compound & symmetry & case & theory & remark & result \\
\hline
tetragonal In₄AuPd₁₅ & P4/mmm & neutral missing palladium atom (site 1 of 6), 40-atom cell & PBEsol & - & density of states within about 0.4 eV of the Fermi energy 0.789 states/eV per atom \\
tetragonal Pd₅YCaGe₂ & P4/mmm & arsenic replacing germanium, 1 in 8 & HISS & - & density of states within about 0.4 eV of the Fermi energy 0.340 states/eV per atom \\
orthorhombic Nb₅Si₃ & Fmmm & vanadium replacing niobium (4-fold site), 1 in 20 & HISS & - & density of states within about 0.4 eV of the Fermi energy 0.306 states/eV per atom \\
tetragonal BiIn₃Mg₁₂ & P4/mmm & neutral antisite bismuth on the magnesium sublattice (site 5 of 5), 32-atom cell & HSE06 & doubtful & density of states within about 0.4 eV of the Fermi energy 0.330 states/eV per atom \\
In7N3P3As & Cm & C substituting for P (site 1 of 3), 1 in 6 & PBEsol & doubtful: it relaxed to a cell whose proportions differ from the given one's by over 8% & density of states within about 0.4 eV of the Fermi energy 0.138 states/eV per atom \\
monoclinic Ni₂PtFe₃Mn₂ & Pm & neutral antisite nickel on the manganese sublattice (next to 6 Fe, 3 Mn, 1 Ni and 2 Pt), 32-atom cell & r2SCAN+rVV10 & - & density of states within about 0.4 eV of the Fermi energy 0.626 states/eV per atom; spin polarisation in the vicinity of the Fermi level -48.59 %; net spin magnetisation per cell 69.29 μB; maximum spin magnetic moment on a single atom 3.743 μB \\
tetragonal Ta₂Se & P4/nmm & tungsten replacing tantalum (14-fold site), 1 in 16 & vdW-DF-cx & - & density of states within about 0.4 eV of the Fermi energy 0.590 states/eV per atom \\
tetragonal Al₃Ru₄W & I4/mmm & neutral antisite aluminum on the tungsten sublattice, 32-atom cell & r2SCAN+D3(BJ) & - & density of states within about 0.4 eV of the Fermi energy 0.448 states/eV per atom \\